First-principles data

Within r2SCAN, the (11-20) surface plane of Ca2HN [R-3m, No. 166] (3.5 Å thick film) is found to have a valence band maximum below the vacuum level of 2.65 eV.